SnGa$_{4}$S$_{7}$ [#7], Cl$_{\mathrm{S}}$ defect (site 4 of 7), 1 in 14 / LAK (remark: doubtful: it includes the strain energy of another functional's geometry) / substitution energy 1.5 eV
MoPt$_{9}$Cu$_{2}$ [#123], neutral V$_{\mathrm{Mo}}$ defect, 48-atom cell / r2SCAN+D3(BJ)-ATM / density of states within about 0.4 eV of the Fermi level 0.904 states/eV per atom
(11$\bar{2}$0) SrLaAsS surface [#160], 6.5 Å film / DFT-PBEsol / surface energy 1.1 J/m²
(010) K$_{2}$PdS$_{2}$ surface [#36], 22.9 Å film / HISS+SOC / ionization potential 4.1 eV
Sr$_{4}$As$_{2}$ClBr [#10] / hybrid DFT (HSE06) / bulk modulus 29 GPa
PtNiGe2 [P21/m], (010) surface, 7.2 Å film / DFT (r2SCAN) / density of states within about 0.2 eV of the Fermi level 0.491 states/eV per atom
Sr2CaLaIr [P4/mmm], Mn substituting for Ir, 1 in 6 / DFT-PBEsol / density of states within about 0.4 eV of the Fermi level 0.840 states/eV per atom / spin polarisation near the Fermi level -5.25 % / net spin moment of the cell 2.623 μB / largest spin moment on one atom 3.092 μB
Ti$_{2}$Co$_{3}$Ni [#166], Hf$_{\mathrm{Ti}}$ defect, 1 in 8 / DFT (r2SCAN) (remark: doubtful: the cells may be in different spin or electronic states, so their differences needn't come from the stated change) / density of states within about 0.4 eV of the Fermi level 0.929 states/eV per atom
(10$\bar{1}$0) Mg$_{2}$YPd$_{4}$Al surface [#166], 5.2 Å film / DFT (r2SCAN) / density of states within about 0.2 eV of the Fermi level 0.430 states/eV per atom
GaAlNAs [Pmn21], (100) surface, 13.9 Å film / DFT (r2SCAN) / electron affinity 4.1 eV
NiCuIn$_{4}$, (101) surface slab, about 7 Å thick ({111} on the underlying cubic axes) / rev-vdW-DF2 / density of states within about 0.2 eV of the Fermi level 0.496 states/eV per atom
Ti2TaCrN3 [C2/m] / SCAN+rVV10 / net magnetic moment 0.1 μB per atom
(010) Ta$_{2}$Co$_{3}$Cu$_{3}$ surface [#8], 7.2 Å film / DFT (LDA) / density of states within about 0.2 eV of the Fermi level 1.013 states/eV per atom / spin polarisation near the Fermi level -6.34 % / largest spin moment on one atom 0.758 μB
(11$\bar{2}$0) La$_{2}$GaTe surface [#166], 6.5 Å film / DFT-PBEsol / density of states within about 0.2 eV of the Fermi level 0.843 states/eV per atom
MoNi$_{3}$ [#194] / EAM (force field) (remark: without LO-TO splitting) / highest zone-center phonon frequency 288 cm⁻¹
Zr$_{4}$I$_{4}$BrCl$_{3}$ [#1] / HSE06+D3(BJ) / volume 27 Å³ per atom
(11$\bar{2}$0) CoNi$_{2}$InSb surface [#187], 8.2 Å film / DFT-PBEsol / surface energy 1.3 J/m²
Sr$_{6}$NbO$_{8}$ [#139], Cl$_{\mathrm{O}}$ defect (6-fold site), 1 in 16 / hybrid DFT (HSE06) / substitution energy 4.5 eV
(010) Ag$_{2}$HgSiSeTe$_{3}$ surface [#8], 8.8 Å film / HISS / ionization potential 6.1 eV
Li3UO4 [I4/mmm], (100) surface, 4.4 Å film / TASK / net magnetic moment 0.1 μB per atom
Ge4SeTe3 [Cm], As substituting for Te (site 2 of 2), 1 in 9 / DFT-PBEsol / calculated gap between filled and empty levels 0.000 eV
CoPt$_{5}$Ni$_{6}$ [#71] / DFT-PBEsol / lowest optical phonon at the zone centre (negative if imaginary) 90.15 cm⁻¹
CsZn2BO3Cl2 [R32, #155] / DFT-PBEsol / lattice constant a 4.997 Å / lattice constant c 28.17 Å / density 3.217 g/cm³ / mean distance to the nearest neighbour 1.922 Å / mean distance from Zn to its 3 nearest neighbours 1.952 Å
K$_{3}$CdH$_{5}$ [#140] / DFT-PBEsol / static dielectric constant 9